{"compound": "amorphous InGaZnO4 of low density (5.53 g/cm³)", "system": "Ga atom (bonded to 5 O; 2.97 Å from the defect) at an O vacancy holding one H (charge -1; as H on metal; the missing O was bonded to 3 In and 1 Ga; nearest metals Ga at 1.9 Å, In at 2.6 Å, In at 2.7 Å, In at 3.1 Å and Ga at 3.2 Å)", "method": "HSE06 on r2SCAN geometries", "remark": "such values missed their lab check; a learned potential made the glass; metals trap two of the electrons, and in HSE06 such forms are almost never as stable as charge +1; includes a lasting rearrangement of the glass", "⁷¹Ga C_Q [MHz]": 24.9}